Calculated properties

* [Ge(C2H4NO2)2(OH)2](aq), octahedral, singlet, ligand bound by 2 amine N and 2 carboxyl O; ligand, in any protonation state: glycinate: ωB97M-V/SMD//B3LYP-D4 with no outer waters smallest Wiberg bond index for carboxy O atoms bound to Ge 0.44, highest Wiberg bond index for coordination of the ligand's carboxyl oxygen to germanium 0.45, lowest Wiberg bond order from Ge to the ligand's amine N 0.46, highest Wiberg bond order from Ge to the ligand's amine N 0.47, Wiberg bond index (WBI) between Ge and the hydroxo ligand 0.67